crystal  functional  mean hole effective mass m$_{h}$* [m0]
vacancy-ordered double perovskite thallium zirconium chloride  r2SCAN+rVV10, averaged at 300 K  1.60